Simulation summary

orthorhombic CuFeO(PO4) (space group Pnma) was studied in r²SCAN+U, where its G-modulus equals 60 GPa and its elastic modulus (E) equals 159 GPa.
rhombohedral Ba2CaB6O12 (space group R-3) was studied in DFT (r2SCAN), where its G-modulus equals 26 GPa and its elastic modulus (E) equals 68 GPa.